Simulation summary

Formula & Symmetry & Case & Method & Remark & Result \\
\hline
amorphous oxide with a metal composition of In:Ga:Zn = 2:3:1 & - & Ga atom (bonded to 4 O; 3.96 Å from the defect) at an O vacancy holding one H (charge -1; as H on metal; the missing O was bonded to 3 In and 1 Ga; nearest metals Ga at 2.0 Å, In at 2.3 Å, In at 2.3 Å, In at 2.4 Å and Ga at 2.8 Å) & HSE06 on r²SCAN geometries & such values missed their lab check; a learned potential made the glass; it may ionize in a larger cell; metals trap two of the electrons, and in HSE06 such forms are almost never as stable as charge +1; includes a lasting rearrangement of the glass & gallium-71 quadrupolar coupling C_Q 19.3 MHz \\
low-cristobalite SiO$_2$(101) carrying 4.9 single (Q³) SiOH groups per 100 Å² & - & reaction O-Hf(C5H5)(NMe2)2* + O → O-HfO(C5H5)(NMe2)* + NMe2 (ligand's substitution by a radical; following O-H* + HfCp(NMe2)3 → O-Hf(C5H5)(NMe2)2* + HNMe2; the grafted Hf is bonded to one O of the surface), 1.63 nm² cell & r²SCAN+rVV10 & - & equilibrium length of the product's newly created Hf-O bond 1.84 Å \\
C & Fd-3m & As on C's site next to Mg on C's site, charge 0, spin 1/2, about C3v symmetry, nucleus: C with 4 C at 1.52 to 1.55 Å, 2.79 Å from the atom with the most spin, mean of 3 alike & HSE06 hybrid DFT & - & A$_{iso}$(¹³C) 9.03 MHz; ¹³C anisotropic hyperfine parameter b (A∥ = a + 2b) 1.76 MHz; integrated spin magnetization in the atom's Voronoi volume 0.013 electrons; local s-channel spin population (PAW-sphere projection) 0.001 electrons; integrated p spin density inside the atomic PAW sphere 0.008 electrons \\
thermal ALD of W on W(110) from WF6, then chd & - & doses: 10 Pa for 2 s then 100 Pa for 10 s, with 5 s purges, chd: 1,3-cyclohexadiene & a mean-field microkinetic model on RPBE//rev-vdW-DF2 (worse than guessing on published processes) & this model missed its lab check; etching, with solid WC favoured; that may be false, as this functional puts deposition too far uphill; etching may be this functional's error & net number of W atoms deposited per unit area per cycle at 400 °C -0.64 atoms/nm² \\
amorphous oxide with a metal composition of In:Ga:Zn = 3:1:1 & - & O atom (bonded to 1 In and 2 Ga at 1.96 to 2.11 Å), defect-free, quenched sample 8 & r2SCAN meta-GGA & such values missed their lab check; a learned potential made the glass & nuclear quadrupole coupling constant C_Q of ¹⁷O 4.48 MHz; quadrupole asymmetry parameter η 0.74 \\
p(2×2)-O/Ir(111) (0.25 ML, fcc hollow) & - & C atom (bonded to H and 2 C; one of 4 alike) of intact adsorbed benzotriazole, coverage 0.98 per nm² & PBEsol ΔSCF on r²SCAN+rVV10 geometries & not checked against measurements; a charge-transfer final state, so the main line may lie higher & core-level C 1s binding-energy shift (relative to C bonded to H and 2 C in gaseous benzotriazole, a mean over 4 such atoms, after adding the adsorbate-free surface's work function) -0.52 eV \\
beta-gallium oxide & - & Ca$_{\mathrm{Ga}}$-Li$_{\mathrm{i}}$ associate, charge +1, spin 1/2, on the Ga site with 6 O at a mean 2.00 Å, about C1 symmetry, nucleus: O with 3 Ga at 1.84 to 1.97 Å, 2.78 Å from the atom with the most spin & HSE06 hybrid DFT & - & integrated p spin density inside the atomic PAW sphere 0.059 electrons \\
reaction 4 Al(CH3CH(CH2)CH3)3(g) + ZrCpCl3(g) → ZrAl3(s) + AlCl3(g) + 8/3 CH3CH(CH3)CH3(g) + 28/3 CH3C(CH2)CH3(g) + 5/3 CH3CCH(g) + 5/2 H2(g) & - & - & r²SCAN+rVV10//rev-vdW-DF2 & this method missed its lab check, putting depositions too far uphill & ΔE$_{el}$ for the reaction 8.04 eV; free energy of reaction, ΔG$_r$, at 200 °C and a partial pressure of 1 bar for each gas -1.85 eV; free energy of reaction, ΔG$_r$, at 300 °C and a partial pressure of 1 bar for each gas -3.68 eV; free energy of reaction, ΔG$_r$, at 400 °C and a partial pressure of 1 bar for each gas -5.50 eV \\